DFT results

compound  symmetry  system  functional  remark  surface formation energy [J m⁻²]  experiment
ZB gallium arsenide(110) slab  -  thickness t = 10.2 Å  MS2  doubtful: it includes the strain energy of another functional's geometry  0.71  surface energy = 0.73 J/m² (single crystal, (110) face, indentation bend fracture)
orthorhombic ordered W0.5Mo0.5GeSi(010) slab  Amm2, no. 38  thickness t = 9.3 Å  DFT-PBE  -  1.87  -
alpha-nickel(II) sulfide(10-10) slab  -  thickness t = 8.8 Å  MACE-MPA-0 (machine-learned potential)  -  0.54  -
rhombohedral ordered Hg0.5Zn0.5Se(11-20) slab  R3m, no. 160  thickness t = 4.2 Å  DFT-PBE  -  0.13  -
fluorite cadmium fluoride(110) slab  -  thickness t = 7.7 Å  DFT-PBE  -  0.48  -
rhombohedral AlBAs2(11-20) slab  R3m, no. 160  thickness t = 3.7 Å  DFT-PBE  -  0.41  -
AuCu3-type LaPb3(111) slab  -  thickness t = 8.6 Å  SevenNet-0 (machine-learned potential)  -  0.40  -
cubic CoCu2(110) slab  Fm-3m, no. 225  thickness t = 9.8 Å  DFT-PBE  -  1.07  -
TaAg  P4/nmm  (001) surface, 12.1 Å film  WC  doubtful: it includes the strain energy of another functional's geometry  4.08  -
orthorhombic TiMoCu2(010) slab  Pmn2_1, no. 31  thickness t = 9.6 Å  DFT (LDA)  doubtful: it includes the strain energy of another functional's geometry  1.64  -
monoclinic RuPdGe2(100) slab  P2_1, no. 4  thickness t = 9.8 Å  DFT-PBE  -  0.87  -
cubic manganese(110) slab  Fm-3m, no. 225  thickness t = 5.0 Å  DFT-PBEsol  doubtful: it includes the strain energy of another functional's geometry  3.48  -
orthorhombic MgPb(100) slab  Pmma, no. 51  thickness t = 16.0 Å  DFT-PBE  -  0.35  -
rhombohedral AuInSn(11-20) slab  R-3m, no. 166  thickness t = 4.7 Å  PET-MAD-S 1.6 (machine-learned potential)  -  0.61  -
orthorhombic CaPtGa(010) slab  Pnma, no. 62  thickness t = 8.8 Å  DFT-r2SCAN  -  1.06  -
orthorhombic MgAgN(010) slab  Pnma, no. 62  thickness t = 5.4 Å  PET-MAD-S 1.6 (machine-learned potential)  -  1.17  -
GaAlS3  C2/m  (100) surface, 7.6 Å film  RPBE  doubtful: it includes the strain energy of another functional's geometry  0.06  -
tetragonal ordered Sn0.5Ge0.5O2(001) slab  I4_1/a, no. 88  thickness t = 8.2 Å  PBEsol+D3  doubtful: it includes the strain energy of another functional's geometry  1.17  -
orthorhombic ZnAuGe2(100) slab  Pmn2_1, no. 31  thickness t = 4.0 Å  revPBE  doubtful: it includes the strain energy of another functional's geometry  0.41  -
orthorhombic MnZnTe2(001) slab  Pnnm, no. 58  thickness t = 6.3 Å  DFT (LDA)  -  0.57  -
GeSiO4  Cmmm  (100) surface, 9.2 Å film  rigid-ion Morse (force field)  -  2.07  -
orthorhombic MgYRu(010) slab  Cmcm, no. 63  thickness t = 9.1 Å  PET-OMAD-S (machine-learned potential)  -  1.24  -
D03 triiron silicide(110) slab  -  thickness t = 5.9 Å  DFT-PBEsol  -  2.59  -
Ti2ZnSi  Pmmm  (110) surface, 4.5 Å film  PET-OMat-S (machine-learned potential)  -  1.52  -